Formula	Case	Theory	Average bond length for the stretching mode [Å]
α-quartz SiO$_2$(10-10) with a vicinal silanol density of 7.6 nm⁻²	band of the O-H stretch of weakly hydrogen-bonded OH bonded to Si (3 modes per cell) at the reacting site before the step O-H* + HfCl4 → O-HfCl3* + HCl, simulation cell of 1.3 nm²	rev-vdW-DF2	0.984